DFT results

| Compound | Symmetry | Functional | Remark | Calculated energy band gap [eV] |
|---|---|---|---|---|
| PrSiS3 | P21/c | HSE | 4f levels left out | 3.06 |